Calculated properties

compound; symmetry; case; theory; remark; result
Mg2SrN2; No. 99; -1.5% [100] uniaxial strain, lateral dimensions fixed; TPSS; -; calculated minimum direct band gap 1.543 eV
chair graphane (CH); -; strained +3% in shear between [11-20] and [1-100]; PBE+D3(BJ); without LO-TO splitting; maximum zone-center phonon frequency (no LO-TO splitting) 2913 cm^-1
VHf2CN2; No. 44; -4.5% equibiaxial strain in (010), other strain components zero; DFT-r2SCAN; "not the ground state; doubtful"; "mean nearest-neighbour (NN) spacing 2.085 Å; shortest Hf nearest-neighbour distance 2.107 Å; longest Hf bond length in the first coordination shell 2.230 Å"
Y2GaInN4; No. 111; (100) in-plane biaxial strain of +0.75%; SevenNet-0+D3(BJ) (machine-learned potential); -; "energy difference ΔE with respect to the unstrained lattice 0.615 meV/atom; mean in-plane stress σ∥ (positive = tensile) 0.807 GPa"